Q: What does PBEsol give for Y substituting for Ba in BaSi2 in P6/mmm (1 in 12)?
A: The substitution energy is 0.14 eV.

Task: estimate the LDA result for Ta2CN (11-20) in No. 156 (film thickness 8.1 Å).
Answer: work function 4.23 eV

Task: estimate the r2SCAN result for niobium pentoxide (010) in No. 59 (film thickness 19.3 Å).
Answer: calculated band gap 1.66 eV
Experiment gives bulk Nb2O5 (phase not stated) a band gap of 3.48 eV.

Q: What does PBEsol give for P_C (next to 6 Zr) in Zr4Nb2C3N3 in No. 164 (11.1% P substitution)?
A: The density of states within about 0.4 eV of the Fermi level is 0.301 states/eV per atom.

Task: estimate the rev-vdW-DF2 result for H_i^0 in half-Heusler lanthanum platinum bismuthide (24-atom supercell).
Answer: calculated gap between filled and empty levels 0.000 eV

Task: estimate the PBE result for Te_I in γ-copper(I) iodide in No. 216 (sublattice concentration 1/16).
Answer: lattice constant a 6.101 Å, mean distance from the doped site to its 4 nearest neighbours 2.502 Å and change in volume per atom -0.429 %

Task: estimate the PBEsol result for C40 niobium disilicide (0001) in No. 180 (film thickness 6.6 Å).
Answer: work function 4.15 eV
In the lab, NbSi2 (P6222) shows a work function of 4.2 eV.

Task: estimate the PBEsol result for the (10-10) surface plane of cadmoselite (cadmium selenide) (film thickness 3.7 Å).
Answer: ionization potential 5.61 eV
Experiment gives CdSe (wurtzite, P63mc) an ionisation energy of 6.62 eV (photothreshold).